Computed values

According to PBEsol, Cr3Fe (Cmcm) (-1.6% biaxial strain in the (001) plane) has an average volume per atom of 11 Å^3/atom.

According to mBEEF, Al₄NP₂As (P3m1, trigonal) has a hole conductivity effective mass (directional harmonic mean) of 0.358 m_0.

At the LDA level, NbIr (P4/mmm, tetragonal) (-2.4% biaxial strain in the (100) plane, other dimensions held) shows an electronic DOS in a window of about ±0.2 eV centered on the Fermi energy of 0.763 states/eV per atom and a mean Fermi velocity ⟨v_F⟩ of 6.479 10⁵ m/s.

At the r2SCAN level, Na₂CdPb (Cmcm, orthorhombic) shows an E_form of -0.2 eV atom⁻¹.

According to PBEsol, GaAl4P2As3 (R3m) (+3.6% shear strain between [11-20] and [0001]) has an average electron effective mass of 0.34 m_0.

At the rev-vdW-DF2 level, W2TiMoTe8 (P3m1) shows an electronic DOS in a window of about ±0.4 eV centered on the Fermi energy of 0.311 states/eV per atom.

According to PET-OMat-S (machine-learned potential), Rh₅Cu₂ (Immm, orthorhombic) has an E_form of 0.1 eV atom⁻¹.

At the LDA (VWN) level, Ti₇GaN₂ (Fm3̄m, cubic) shows an electronic DOS in a window of about ±0.2 eV centered on the Fermi energy of 1.024 states/eV per atom.

At the WC level, YMn₂Sn₂ (I4/mmm, tetragonal) (remark: not the ground state) shows a theoretical band gap of 0.0 eV.

According to PBEsol+DMFT, gamma-nickel(II) orthosilicate (+2% biaxial strain in the (001) plane) has a largest persistent d-electron local moment in the paramagnet of 1.882 μ_B and a largest unscreened (instantaneous) d-shell local moment of 1.913 μ_B.

According to PBEsol, AgZn₂GaO₄ (I4̄2m, tetragonal) has an E_form of -1.3 eV atom⁻¹.

At the BEEF-vdW level, Ni₉BiSb₂O₃ (P3̄m1, trigonal) (+1.2% shear strain between [0001] and [1-100]) shows an electronic DOS in a window of about ±0.4 eV centered on the Fermi energy of 0.730 states/eV per atom.

According to MACE-MPA-0 (machine-learned potential), RuInS4 (P21/c) has an E_form of -0.3 eV atom⁻¹.

According to PBEsol, Cu₃AuIn₅Sn₃ (Cm, monoclinic) has an electronic DOS in a window of about ±0.4 eV centered on the Fermi energy of 0.339 states/eV per atom.

According to PBEsol, VHfCN (R3m, rhombohedral) has a softest optical mode frequency at q = 0 (negative if unstable) of 160.9 1/cm.

According to rVV10, C₆H₁₂Se₂ (P1̄, triclinic) (at 0.5 GPa) has an average volume per atom of 10 Å^3/atom.

According to PBEsol, Cu₂ScInO₄ (R3̄m, rhombohedral) has an average electron effective mass of 0.61 m_0.

At the HSE06 level, Co₃Pt₄Cu₅ (P3m1, trigonal) (+1.5% uniaxial strain along [11-20]) shows a net magnetization of 0.6 Bohr magnetons per atom.

According to HSE12, CrFCl₂ (Immm, orthorhombic) has a net magnetization of 0.8 Bohr magnetons per atom.

According to rMGGAC, Cr₃NbHf₂N₆ (P3m1, trigonal) (at 7.5 GPa) has an electronic DOS in a window of about ±0.4 eV centered on the Fermi energy of 0.218 states/eV per atom, a spin polarization ratio near the Fermi energy of -28.53 % and a largest atomic spin magnetic moment of 2.590 μ_B.

According to PET-OMat-S (machine-learned potential), ordered Cd₀.₅Hg₀.₅Se₀.₂₅Te₀.₇₅ (Cm, monoclinic) has a transverse sound velocity v_t of the polycrystalline aggregate of 1.435 km s⁻¹ and a Debye temperature Θ_D from the average sound velocity of 146.5 K.

According to r2SCAN+D3(BJ), niobium diselenide (P6₃/mmc, hexagonal) (+3% uniaxial strain along [1-100], other dimensions held) has an average nearest-neighbor distance of 2.603 Å, a shortest bond length from Nb to its first coordination sphere of 2.602 Å and a distance from niobium to the furthest atom in its first coordination sphere of 2.624 Å.

At the rVV10 level, C₁₄H₁₂Cl₆Si₂ (P1̄, triclinic) (+1.5% biaxial strain in the (001) plane, other dimensions held) (remark: doubtful) shows an average electron effective mass of 2.06 m_0.

According to MACE-MPA-0 (machine-learned potential), Rh₂Cd₃ (P3̄m1, trigonal) has an elastic modulus C44 of 23.54 GPa, a Poisson's ratio (Hill) of 0.371, a v_L (polycrystal) of 3.640 km s⁻¹, a transverse sound velocity v_t of the polycrystalline aggregate of 1.646 km s⁻¹ and a Debye temperature Θ_D from the average sound velocity of 203.8 K.

According to LDA, TaNbO₅ (P4/nmm, tetragonal) has an average volume per atom of 14 Å^3/atom.

At the LDA level, K₂PbSnGeSe₄ (Cm, monoclinic) (remark: doubtful: it includes the strain energy of another functional's geometry) shows an E_form of -0.7 eV atom⁻¹.

At the PET-OMat-S (machine-learned potential) level, MnCu₅As (P4/mmm, tetragonal) shows an average volume per atom of 14 Å^3/atom.

At the EAM (force field) level, Fe₅CoNi₄ (Cmmm, orthorhombic) shows a bulk modulus B of 139 GPa.

According to PBEsol, potassium trisulfide (Cmc2₁, orthorhombic) (+1.6% uniaxial strain along [100]) has a strain-induced change in total energy of 0.587 meV atom⁻¹ and a uniaxial stress σ (positive in tension) of 0.494 GPa.

At the r2SCAN level, GeSi₅ (P3m1, trigonal) shows an average volume per atom of 20 Å^3/atom.

At the r2SCAN level, Nb₁₀Ge₇ (P3̄1m, trigonal) shows an average volume per atom of 17 Å^3/atom.

According to r2SCAN, ordered V₂CSn₀.₅Ge₀.₅ (P6̄m2, hexagonal) has an E_form of -0.5 eV atom⁻¹.